Computed values

Formula  Space group  Case  Functional  Remark  Result
Ir2Rh  P4/mmm  (110) surface, 7.6 Å thin film  PBEsol  -  work function Φ 5.51 eV
SiTe  C2  sheet, 1 layer  HSEsol  doubtful: this k-mesh is coarse for a metal  electron affinity 3.55 eV